Calculated properties

When Fe$_9$O$_{10}$ (P$\bar{1}$, #2) is calculated with derived from the RPA on the spins' coupling (on r²SCAN+U's orbitals), the absolute difference in energy between parallel spins and the best other order by the RPA is 39 meV per magnetic atom.
When ZnCoSi$_2$O$_6$ (C2/c, #15) is calculated with derived from the RPA on the spins' coupling (on r²SCAN+U's orbitals) (remark: too small to rank the orders), the absolute difference in energy between parallel spins and the best other order by the RPA is 1 meV per magnetic atom.
We ran derived from the RPA on the spins' coupling (on r²SCAN+U's orbitals) on BiMnO(AsO4) (P-1) (remark: too small to rank the orders) and found that its absolute difference in energy between parallel spins and the best other order by the RPA is 2 meV per magnetic atom.
We ran derived from the RPA on the spins' coupling (on r²SCAN+U's orbitals) on Rb$_2$MnO$_4$ (Pnma, #62) (remark: too small to rank the orders) and found that its absolute difference in energy between parallel spins and the best other order by the RPA is 2 meV per magnetic atom.